Relaxed structures from a DFT study of Si(CH3)2(N(C(CH3)(NCH(CH3)2))(CH(CH3)2)) adsorbed on Co(0001)

They can include metastable forms and reference structures, such as a clean host or a free molecule. Learned potentials proposed many of the starting structures, and made any amorphous part.

A slab (C10Co100H23N2Si, net moment 163.6 μB), relaxed in rev-vdW-DF2 with the first 50 atoms held:
136
Lattice="12.3913 0 0 -6.1956 10.7311 0 0 0 25" pbc="T T F"
Co 0 1.431 6
Co 2.478 1.431 6
Co 4.956 1.431 6
Co 7.435 1.431 6
Co 9.913 1.431 6
Co -1.239 3.577 6
Co 1.239 3.577 6
Co 3.717 3.577 6
Co 6.196 3.577 6
Co 8.674 3.577 6
Co -2.478 5.723 6
Co 0 5.723 6
Co 2.478 5.723 6
Co 4.957 5.723 6
Co 7.435 5.723 6
Co -3.717 7.87 6
Co -1.239 7.87 6
Co 1.239 7.87 6
Co 3.717 7.87 6
Co 6.196 7.87 6
Co -4.957 10.016 6
Co -2.478 10.016 6
Co 0 10.016 6
Co 2.478 10.016 6
Co 4.957 10.016 6
Co 1.239 0.715 8.001
Co 3.717 0.715 8.001
Co 6.196 0.715 8.001
Co 8.674 0.715 8.001
Co 11.152 0.715 8.001
Co 0 2.862 8.001
Co 2.478 2.862 8.001
Co 4.957 2.862 8.001
Co 7.435 2.862 8.001
Co 9.913 2.862 8.001
Co -1.239 5.008 8.001
Co 1.239 5.008 8.001
Co 3.717 5.008 8.001
Co 6.196 5.008 8.001
Co 8.674 5.008 8.001
Co -2.478 7.154 8.001
Co 0 7.154 8.001
Co 2.478 7.154 8.001
Co 4.957 7.154 8.001
Co 7.435 7.154 8.001
Co -3.717 9.3 8.001
Co -1.239 9.3 8.001
Co 1.239 9.3 8.001
Co 3.717 9.3 8.001
Co 6.196 9.3 8.001
Co 0.006 1.427 10.039
Co 4.952 1.437 10.012
Co 7.44 1.437 10.033
Co 9.912 1.438 10.039
Co -1.237 3.58 10.038
Co 6.205 3.586 10.02
Co 8.68 3.584 10.043
Co -2.482 5.732 10.044
Co 0.003 5.72 10.037
Co 2.481 5.719 10.045
Co 4.955 5.713 10.037
Co 7.44 5.733 10.044
Co -1.238 7.867 10.038
Co 1.238 7.87 10.042
Co 3.714 7.868 10.033
Co 6.194 7.866 10.031
Co 0 10.019 10.029
Co 2.474 10.02 10.038
Co 4.949 10.02 10.028
Co 2.467 1.431 10.102
Co 1.26 3.56 10.064
Co 3.702 3.559 10.072
Co -3.716 7.895 10.06
Co -4.95 10.019 10.076
Co -2.49 10.021 10.055
Co 3.777 0.734 12.015
Co 6.204 0.726 11.952
Co 8.665 0.717 11.983
Co 11.12 0.717 11.964
Co -0.01 2.85 11.964
Co 4.996 2.886 11.97
Co 7.44 2.87 11.97
Co 9.911 2.868 11.984
Co -1.248 5.016 11.976
Co 1.232 5.003 11.966
Co 3.715 4.992 12.003
Co 6.204 5.012 11.975
Co 8.676 5.019 11.988
Co -0.001 7.149 11.983
Co 4.94 7.136 11.958
Co -2.485 7.176 11.981
Co 2.469 7.155 11.973
Co 7.437 7.167 11.974
Co -1.222 9.289 11.959
Co 1.233 9.301 11.982
Co 3.687 9.295 11.967
Co 6.131 9.263 11.959
Co 1.167 0.664 12.082
Co -3.717 9.377 12.105
Co 2.485 2.816 12.154
N -4.144 10.601 13.696
C 3.184 0.748 13.914
Si 4.233 3.382 14.093
H 0.603 3.823 14.074
H 5.797 9.169 14.092
N 2.821 2.189 14.218
H 7.839 7.773 14.375
H 2.875 5.582 14.464
H -1.677 9.869 14.453
H 11.911 0.101 14.742
C 4.268 0.149 14.809
H 5.189 0.735 14.788
H 4.607 5.698 14.831
H 6.415 2.242 14.867
C 3.726 5.041 14.901
C 6.172 9.843 14.896
C -4.699 9.885 14.909
H 1.031 1.517 15.022
C 0.869 3.608 15.127
H -3.063 8.418 15.102
C -4.158 8.469 15.138
C 1.717 2.343 15.244
C 5.722 3.009 15.235
H 6.286 3.955 15.288
H 1.349 4.502 15.544
H -0.075 3.447 15.67
H 5.795 9.417 15.84
H -4.39 10.487 15.778
H 3.947 0.066 15.863
H 3.525 4.875 15.973
H -4.49 8.107 16.124
H 5.391 2.746 16.255
C 2.226 2.215 16.686
H 2.77 1.282 16.875
H 2.892 3.051 16.946
H 1.37 2.249 17.378

A slab (C10Co100H23N2Si, net moment 164.4 μB), relaxed in rev-vdW-DF2 with the first 50 atoms held:
136
Lattice="12.3913 0 0 -6.1956 10.7311 0 0 0 25" pbc="T T F"
Co 0 1.431 6
Co 2.478 1.431 6
Co 4.956 1.431 6
Co 7.435 1.431 6
Co 9.913 1.431 6
Co -1.239 3.577 6
Co 1.239 3.577 6
Co 3.717 3.577 6
Co 6.196 3.577 6
Co 8.674 3.577 6
Co -2.478 5.723 6
Co 0 5.723 6
Co 2.478 5.723 6
Co 4.957 5.723 6
Co 7.435 5.723 6
Co -3.717 7.87 6
Co -1.239 7.87 6
Co 1.239 7.87 6
Co 3.717 7.87 6
Co 6.196 7.87 6
Co -4.957 10.016 6
Co -2.478 10.016 6
Co 0 10.016 6
Co 2.478 10.016 6
Co 4.957 10.016 6
Co 1.239 0.715 8.001
Co 3.717 0.715 8.001
Co 6.196 0.715 8.001
Co 8.674 0.715 8.001
Co 11.152 0.715 8.001
Co 0 2.862 8.001
Co 2.478 2.862 8.001
Co 4.957 2.862 8.001
Co 7.435 2.862 8.001
Co 9.913 2.862 8.001
Co -1.239 5.008 8.001
Co 1.239 5.008 8.001
Co 3.717 5.008 8.001
Co 6.196 5.008 8.001
Co 8.674 5.008 8.001
Co -2.478 7.154 8.001
Co 0 7.154 8.001
Co 2.478 7.154 8.001
Co 4.957 7.154 8.001
Co 7.435 7.154 8.001
Co -3.717 9.3 8.001
Co -1.239 9.3 8.001
Co 1.239 9.3 8.001
Co 3.717 9.3 8.001
Co 6.196 9.3 8.001
Co -0.005 1.432 10.043
Co 2.477 1.43 10.035
Co 4.959 1.437 10.035
Co 7.435 1.429 10.034
Co 9.911 1.43 10.044
Co -1.244 3.578 10.036
Co 1.236 3.577 10.041
Co 3.716 3.58 10.043
Co 6.195 3.579 10.042
Co 8.674 3.576 10.035
Co -0.002 5.729 10.038
Co 2.48 5.724 10.039
Co 4.954 5.725 10.045
Co 7.429 5.724 10.034
Co 1.233 7.875 10.036
Co 3.718 7.871 10.039
Co 6.194 7.872 10.037
Co -4.959 10.014 10.032
Co 2.473 10.017 10.026
Co 4.952 10.018 10.043
Co -2.479 5.752 10.066
Co -3.7 7.857 10.068
Co -1.262 7.875 10.119
Co -2.461 10.003 10.068
Co -0.024 10 10.063
Co 1.227 0.724 11.967
Co 3.719 0.744 11.952
Co 6.205 0.726 11.969
Co 8.669 0.713 11.974
Co 11.146 0.715 11.988
Co -0.003 2.86 11.985
Co 2.475 2.865 11.984
Co 4.957 2.872 11.984
Co 7.429 2.856 11.98
Co 9.91 2.856 11.979
Co -1.225 4.992 11.958
Co 1.249 4.994 11.972
Co 3.716 5.008 11.99
Co 6.186 5.006 11.982
Co 8.656 4.986 11.954
Co 0.038 7.139 11.983
Co 2.491 7.16 11.971
Co 4.952 7.157 11.986
Co 7.407 7.156 11.963
Co -3.746 9.31 11.957
Co 1.236 9.302 11.987
Co 3.702 9.304 11.978
Co 6.179 9.303 11.978
Co -2.484 7.143 12.173
Co -1.253 9.299 12.168
H 8.798 5.424 13.899
H 4.41 0.497 14.049
Si 0.451 8.95 14.108
N -2.498 7.138 14.207
H -3.982 9.762 14.227
N -1.403 9.215 14.39
H 0.285 6.398 14.503
H -1.386 4.67 14.623
C -3.151 5.925 14.794
H 1.885 7.089 14.806
H 7.59 0.44 14.934
H 2.207 0.679 14.877
C 0.805 7.267 14.936
C -2.017 10.523 14.882
C -2.01 8.064 14.974
H 2.529 9.816 15.028
C -3.538 10.414 15.003
H 7.403 7.01 15.193
C 1.481 10.11 15.207
C -2.176 4.896 15.36
H 9.668 3.959 15.543
H 7.41 5.32 15.736
C 8.023 6.232 15.666
H 0.598 7.3 16.02
H -3.853 10.031 15.985
C 4.741 0.461 16.14
H 5.808 0.68 16.065
H 4.215 1.423 16.25
H -1.693 5.197 16.3
H 1.261 9.973 16.279
C -1.991 8.009 16.484
H 8.274 6.547 16.687
H -1.966 6.983 16.855
H -2.879 8.496 16.912
H -1.109 8.536 16.861
H -1.64 10.614 17.056

A slab (C10Co100H23N2Si, net moment 163.5 μB), relaxed in rev-vdW-DF2 with the first 50 atoms held:
136
Lattice="12.3913 0 0 -6.1956 10.7311 0 0 0 25" pbc="T T F"
Co 0 1.431 6
Co 2.478 1.431 6
Co 4.956 1.431 6
Co 7.435 1.431 6
Co 9.913 1.431 6
Co -1.239 3.577 6
Co 1.239 3.577 6
Co 3.717 3.577 6
Co 6.196 3.577 6
Co 8.674 3.577 6
Co -2.478 5.723 6
Co 0 5.723 6
Co 2.478 5.723 6
Co 4.957 5.723 6
Co 7.435 5.723 6
Co -3.717 7.87 6
Co -1.239 7.87 6
Co 1.239 7.87 6
Co 3.717 7.87 6
Co 6.196 7.87 6
Co -4.957 10.016 6
Co -2.478 10.016 6
Co 0 10.016 6
Co 2.478 10.016 6
Co 4.957 10.016 6
Co 1.239 0.715 8.001
Co 3.717 0.715 8.001
Co 6.196 0.715 8.001
Co 8.674 0.715 8.001
Co 11.152 0.715 8.001
Co 0 2.862 8.001
Co 2.478 2.862 8.001
Co 4.957 2.862 8.001
Co 7.435 2.862 8.001
Co 9.913 2.862 8.001
Co -1.239 5.008 8.001
Co 1.239 5.008 8.001
Co 3.717 5.008 8.001
Co 6.196 5.008 8.001
Co 8.674 5.008 8.001
Co -2.478 7.154 8.001
Co 0 7.154 8.001
Co 2.478 7.154 8.001
Co 4.957 7.154 8.001
Co 7.435 7.154 8.001
Co -3.717 9.3 8.001
Co -1.239 9.3 8.001
Co 1.239 9.3 8.001
Co 3.717 9.3 8.001
Co 6.196 9.3 8.001
Co 0.001 1.431 10.039
Co 2.476 1.429 10.039
Co 4.959 1.421 10.035
Co 9.913 1.434 10.036
Co -1.241 3.578 10.039
Co 1.235 3.579 10.042
Co 3.713 3.581 10.013
Co -2.487 5.72 10.044
Co 0.001 5.726 10.036
Co 2.473 5.731 10.035
Co 4.956 5.726 10.012
Co -1.233 7.876 10.029
Co 1.244 7.877 10.04
Co 3.717 7.877 10.04
Co -4.959 10.012 10.041
Co -2.485 10.009 10.035
Co 0.009 10.028 10.044
Co 2.48 10.025 10.041
Co 4.96 10.011 10.039
Co 7.433 1.459 10.074
Co 6.202 3.57 10.066
Co 8.655 3.587 10.087
Co 7.433 5.716 10.085
Co -3.732 7.853 10.063
Co 6.208 7.854 10.052
Co 3.707 4.995 11.946
Co 1.234 0.71 11.98
Co 3.7 0.705 11.978
Co 6.182 0.734 12.002
Co 8.683 0.725 11.967
Co 11.162 0.706 11.971
Co 4.901 2.821 11.97
Co 0.003 2.854 11.985
Co 2.468 2.858 11.974
Co 9.924 2.865 11.971
Co -1.213 4.999 11.965
Co 1.244 5.007 11.983
Co 6.129 4.98 12.018
Co -2.423 7.187 11.956
Co 0.026 7.161 11.968
Co 2.48 7.154 11.983
Co 4.936 7.155 11.961
Co -3.726 9.294 11.974
Co -1.23 9.317 11.963
Co 1.246 9.307 11.974
Co 3.722 9.304 11.985
Co 6.199 9.279 11.977
Co 7.418 2.917 12.146
Co 8.742 5.05 12.075
Co 7.436 7.096 12.1
N 7.876 5.874 13.686
C 6.742 5 13.906
H 9.306 1.913 14.057
Si 5.695 2.355 14.089
H -2.048 7.286 14.088
N 7.102 3.555 14.21
H 5.404 6.61 14.443
H -4.075 8.696 14.371
H 7.049 0.156 14.469
H -1.979 5.621 14.736
H 5.317 0.045 14.838
H 4.744 5.012 14.797
C 5.661 5.603 14.805
C 6.2 0.7 14.906
H 3.514 3.502 14.86
C -2.429 6.613 14.89
C 8.441 6.582 14.9
H 8.895 4.223 15.007
C 9.051 2.132 15.113
C -4.481 8.002 15.128
H 6.816 8.062 15.082
C 4.204 2.733 15.228
C 8.208 3.398 15.231
H 3.636 1.789 15.281
H 8.573 1.241 15.536
H 10.002 2.291 15.644
H 8.127 5.982 15.768
H -2.051 7.034 15.835
H 5.99 5.699 15.856
H 6.401 0.868 15.978
H -4.155 8.359 16.119
H 4.539 2.994 16.246
C 7.704 3.532 16.675
H 7.041 2.696 16.942
H 7.157 4.464 16.859
H 8.563 3.505 17.363

A slab (C10Co100H23N2Si, net moment 164.5 μB), relaxed in rev-vdW-DF2 with the first 50 atoms held:
136
Lattice="12.3913 0 0 -6.1956 10.7311 0 0 0 25" pbc="T T F"
Co 0 1.431 6
Co 2.478 1.431 6
Co 4.956 1.431 6
Co 7.435 1.431 6
Co 9.913 1.431 6
Co -1.239 3.577 6
Co 1.239 3.577 6
Co 3.717 3.577 6
Co 6.196 3.577 6
Co 8.674 3.577 6
Co -2.478 5.723 6
Co 0 5.723 6
Co 2.478 5.723 6
Co 4.957 5.723 6
Co 7.435 5.723 6
Co -3.717 7.87 6
Co -1.239 7.87 6
Co 1.239 7.87 6
Co 3.717 7.87 6
Co 6.196 7.87 6
Co -4.957 10.016 6
Co -2.478 10.016 6
Co 0 10.016 6
Co 2.478 10.016 6
Co 4.957 10.016 6
Co 1.239 0.715 8.001
Co 3.717 0.715 8.001
Co 6.196 0.715 8.001
Co 8.674 0.715 8.001
Co 11.152 0.715 8.001
Co 0 2.862 8.001
Co 2.478 2.862 8.001
Co 4.957 2.862 8.001
Co 7.435 2.862 8.001
Co 9.913 2.862 8.001
Co -1.239 5.008 8.001
Co 1.239 5.008 8.001
Co 3.717 5.008 8.001
Co 6.196 5.008 8.001
Co 8.674 5.008 8.001
Co -2.478 7.154 8.001
Co 0 7.154 8.001
Co 2.478 7.154 8.001
Co 4.957 7.154 8.001
Co 7.435 7.154 8.001
Co -3.717 9.3 8.001
Co -1.239 9.3 8.001
Co 1.239 9.3 8.001
Co 3.717 9.3 8.001
Co 6.196 9.3 8.001
Co -0.004 1.431 10.032
Co 2.476 1.433 10.033
Co 4.96 1.434 10.036
Co 7.438 1.429 10.039
Co 9.916 1.432 10.036
Co 1.243 3.579 10.03
Co 3.718 3.579 10.042
Co 6.192 3.578 10.035
Co 8.675 3.582 10.033
Co 2.478 5.728 10.037
Co 4.953 5.726 10.04
Co 7.438 5.731 10.038
Co 1.235 7.866 10.039
Co 3.718 7.87 10.045
Co 6.198 7.871 10.031
Co -4.959 10.011 10.033
Co -2.48 10.016 10.032
Co 0.003 10.012 10.033
Co 2.481 10.015 10.044
Co 4.955 10.014 10.043
Co -1.242 3.61 10.062
Co -2.46 5.737 10.131
Co -0.021 5.715 10.069
Co -3.701 7.853 10.077
Co -1.264 7.854 10.078
Co 0.014 2.845 11.946
Co 1.236 0.717 11.968
Co 3.721 0.734 11.957
Co 6.197 0.718 11.978
Co 8.674 0.712 11.985
Co 11.152 0.708 11.978
Co 7.422 2.843 11.963
Co 9.9 2.845 11.953
Co 2.485 2.861 11.975
Co 4.955 2.864 11.985
Co 1.264 5.014 11.956
Co 3.717 5.01 11.986
Co 6.175 5.009 11.973
Co 8.63 4.985 11.98
Co 7.416 7.136 12.005
Co 0.019 7.163 11.974
Co 2.485 7.159 11.987
Co 4.959 7.157 11.984
Co -3.726 9.314 11.968
Co -1.229 9.319 11.954
Co 1.248 9.306 11.977
Co 3.72 9.3 11.99
Co 6.196 9.294 11.972
Co -1.238 5.004 12.165
Co -2.482 7.171 12.225
H 0.043 3.395 13.855
H -2.378 9.989 14.023
Si 8.1 6.504 14.096
N -1.2 4.998 14.192
H -0.331 8.809 14.312
H 8.551 3.958 14.409
N -2.458 6.987 14.426
H -3.951 9.295 14.499
H 10.303 2.426 14.601
H 6.88 4.456 14.701
C -0.442 3.837 14.76
C -2.922 9.473 14.837
C 7.932 4.751 14.853
C -1.765 5.864 14.978
H 6.694 8.446 15.033
H 1.299 5.074 15.145
C -1.301 2.705 15.321
C 7.006 7.444 15.349
C -2.182 8.217 15.275
C -0.685 8.522 15.321
H 6.094 6.832 15.443
H -0.66 1.819 15.452
C 0.754 4.244 15.622
H 1.445 3.389 15.681
H -0.067 7.676 15.652
H -2.97 10.183 15.679
H 8.117 4.78 15.941
H -0.497 9.373 15.992
H 10.614 2.924 16.287
H 7.479 7.503 16.345
H -2.533 7.991 16.296
C -1.794 5.735 16.486
H 0.488 4.533 16.647
H -1.671 4.699 16.8
H -2.754 6.095 16.877
H -1.001 6.328 16.965
